Computed values

In the lab, HfO2 (phase not stated) shows an electron affinity of 2.5 eV. GGA-PBEsol predicts that the monoclinic hafnium(IV) oxide(010) surface (film 5.2 angstroms in thickness) has a CBM depth below vacuum of 1.95 eV.

GGA-PBE gives the InSbTe₃(010) surface [Cc] (film 12.2 angstroms in thickness) a surface energy per unit area of 0.13 J/m2.

PW91 gives the (100) surface of KCoMnAs2 [I-4m2] (3.8 Å film) a net magnetic moment μ of 0.93 μB per atom.

r2SCAN+rVV10 gives the (010) surface of In3AlP4 [Cm] (4.1 Å film) (remark: doubtful: it includes the strain energy of another functional's geometry) a surface energy per unit area of 0.73 J/m2.